Calculated properties

- gas-phase reaction Ni(acac)2 + HF → NiF(acac) + Hacac, acac: acetylacetonato: PBE0-D3(BJ) (remark: a ground state's spin is unsure) transition-state imaginary wavenumber (magnitude) 114 cm^-1, breaking F-H bond length in the transition state 1.000 Å, breaking Ni-O bond length in the transition state 2.326 Å, length of the incipient O-H bond at the first-order saddle point 1.419 Å, length of the incipient Ni-F bond at the first-order saddle point 2.090 Å